At the PET-OMAD-S (machine-learned potential) level, tetragonal La-Ga-Al compound LaGa3Al in No. 107 (remark: doubtful: it relaxed to a cell whose proportions differ from the given one's by over 8%) shows a C11 of 67.89 GPa, a C12 of 82.10 GPa, a C13 of 36.73 GPa, a C33 of 127.7 GPa and a C44 of -0.50 GPa.
According to LDA, cubic cesium zinc antimonide (CsZnSb) in No. 216 (remark: doubtful: the cell is unstable against strain in DFT) has a C11 of 74.27 GPa, a C12 of 6.89 GPa and a C44 of -22.31 GPa.
At the PET-OMat-S (machine-learned potential) level, Ba2CoSi in R3m shows a C11 of 41.53 GPa, a C12 of 19.53 GPa, a C13 of 0.16 GPa, a C33 of -0.43 GPa and a C44 of -0.17 GPa.